When TiSnS4 (P-3m1) (-1.6% biaxial strain in the (0001) plane) is calculated with PBE+D3(BJ), the cell length a is 3.474 Å, the lattice constant c is 11.46 Å, the D_calc is 4.085 g/cc, the average nearest-neighbor distance is 2.484 Å, the d_min(Ti–first shell) is 2.436 Å and the d_max from Ti to its first coordination shell is 2.436 Å. We ran HSE06@PBE on cubic CaZrO3 (Pm-3m) (at 3 GPa) and found that its calculated lowest direct band-gap energy E_dir is 5.665 eV. When TaMo3S8 (Imm2) is calculated with GFN1-xTB (tight binding) (remark: doubtful: it relaxed to a cell whose proportions differ from the given one's by over 8%), the mean density of states in a window of roughly ±0.4 eV centred on EF is 0.338 states/eV per atom. When NbF₅ (I4/m, no. 87) is calculated with LDA, the calculated lowest direct band-gap energy E_dir is 4.443 eV. We ran MACE-MPA-0 (machine-learned potential) on La₂YLuO₆ (P3m1, no. 156) (remark: without LO-TO splitting) and found that its ω_max(Γ) is 532 cm-1. When Bi₂GaInSe₆ (P6̄m2, no. 187) is calculated with PBE, the cell volume per atom is 29.7 Å³ per atom. We ran PET-OMat-S (machine-learned potential) on Zr₄Al₂CN (P3̄m1, no. 164) and found that its bulk modulus K is 123 GPa. When Cu (Fm-3m) at ambient pressure is measured, the plasma energy is 8.7 eV (Drude fit with constant interband permittivity). When Cu (under 9 GPa) is calculated with PBEsol, the mean density of states in a window of roughly ±0.2 eV centred on EF is 0.287 states/eV per atom, the average Fermi velocity is 11.13 10⁵ m/s, the intraband plasma frequency ωp (isotropic average) is 9.324 eV and the ⟨ρλ⟩ (orientational average) is 6.331 10⁻¹⁶ Ω m². We ran WC on BaCd₂P₂ (P3̄m1, no. 164) (under biaxial strain of +0.5% in the (112̄0) plane) and found that its harmonic mean of the directional hole effective masses is 0.122 m0. We ran r2SCAN+rVV10 on Ni₃Fe (Pmmn, no. 59) (remark: doubtful: it includes the strain energy of another functional's geometry) and found that its heat of formation is -0.09 eV per atom. When CaCoSb (Pmc2₁, no. 26) is calculated with PBE, the maximum local spin moment is 0.700 μB. When LiSbS₃ (R3c, no. 161) is calculated with PET-OMAD-S (machine-learned potential), the cell volume per atom is 19.9 Å³ per atom. When In₅Sb₃As₂ (I4̄m2, no. 119) (under biaxial strain of -0.75% in the (001) plane) is calculated with vdW-DF2, the cell volume per atom is 37.3 Å³ per atom. We ran EAM (force field) on WCoCu (P3₁12, no. 151) and found that its wavenumber of the lowest-lying optical phonon at the Brillouin zone centre (negative if imaginary) is 58.91 cm-1. When a sheet of Sb2S3 (-2% biaxial strain in its plane) is calculated with BLYP+D3, the calculated lowest direct band-gap energy E_dir is 1.447 eV. We ran optB88-vdW on ScZn₂Te₃F (P6̄m2, no. 187) and found that its mean density of states in a window of roughly ±0.2 eV centred on EF is 0.163 states/eV per atom. We ran PBE+D3(BJ) on SnSeTe (P3m1) (+1% biaxial strain in the (0001) plane) and found that its mean density of states in a window of roughly ±0.2 eV centred on EF is 0.513 states/eV per atom, its average Fermi velocity is 7.405 10⁵ m/s, its strain energy per atom is 0.777 meV atom⁻¹ and its mean biaxial stress (tension positive) is 0.582 GPa. We ran PET-OMat-S (machine-learned potential) on Pd₅CuSn₆ (P3̄m1, no. 164) and found that its heat of formation is -0.43 eV per atom. When Sn₂ZrTiO₆ (Pmm2, no. 25) (ε_[010] = -3%, uniaxial) is calculated with rev-vdW-DF2 (remark: doubtful), the harmonic mean of the directional hole effective masses is 0.476 m0. When Gd5Ge2Si (Cmcm) is calculated with PBE+U, the cell volume per atom is 26.2 Å³ per atom. When Mn₂Fe₃Pt₃ (Pmm2, no. 25) (fixed Mn₂Fe₃Co₃ cell) is calculated with LDA, the magnetic moment is 0.00 μB per atom. When wurtzite InN (P63mc) (+1% biaxial strain in the (11-20) plane, other dimensions held) is calculated with SevenNet-l3i5+D3(BJ) (machine-learned potential), the wavenumber of the lowest-lying optical phonon at the Brillouin zone centre (negative if imaginary) is 84.64 cm-1. When MgSn₅O₆ (P4mm, no. 99) is calculated with MACE-MPA-0+D3(BJ) (machine-learned potential), the heat of formation is -1.64 eV per atom. When InGaO₃ (R3̄, no. 148) (under 16 GPa) is calculated with PBEsol, the me* is 0.22 m0.